Computed values

## individual Al adatom on Ag(111) at +1.5% (tensile) in-plane biaxial strain
r2SCAN+rVV10 results
nearest-neighbour distance to Ag at the preferred adsorption site: 2.56 Å
height h at the preferred adsorption site, above the top atom of the clean surface: 1.85 Å
Bader charge at the lowest-energy site: 0.81 e
magnitude of the adatom's Hirshfeld magnetic moment (spin only) at the lowest-energy site: 0.00 Bohr magnetons
hcp-site energy referenced to the fcc site: 0.022 eV